compound  symmetry  system  method  result
As2 Ba3 P1  P6̄2m, hexagonal  calculated at 300 K  r2SCAN+rVV10  a-axis lattice thermal conductivity 2.6 W/(m K); LTC along the b-axis 2.6 W/(m K); LTC along the c-axis 2.6 W/(m K)
rhombohedral BiAlO₃  R3c, rhombohedral  -  r²SCAN  r.m.s. amplitude of thermal vibration of Bi along the c-axis at T = 298 K 0.067 Å; root-mean-square displacement of bismuth perpendicular to the c axis at 298 K 0.085 Å; r.m.s. amplitude of thermal vibration of Al along the c-axis at T = 298 K 0.067 Å; root-mean-square displacement of aluminum perpendicular to the c axis at 298 K 0.066 Å; r.m.s. amplitude of thermal vibration of O along the c-axis at T = 298 K 0.076 Å; root-mean-square displacement of oxygen perpendicular to the c axis at 298 K 0.080 Å